We ran RPBE//r2SCAN+rVV10 on the reaction Al(CH3)2* → AlCH3* + CH3(g) (desorption of a radical) at a surface As atom on otherwise clean InAs(110) (1.57 nm² cell) (remark: not checked against measurements) and found that its reaction energy for desorption is 2.29 eV.